DFT results

With r²SCAN+rVV10, we obtain for Pmc21 ScAlN2(100) [wurtzite (11-20)] on Cmc21 BaZnF4(110), fit 2 a W$_{sep}$ of 2.05 J/m2, a minimum distance across the interface d$_{min}$ of 1.77 angstrom and an interface dipole Δ of 1.31 eV.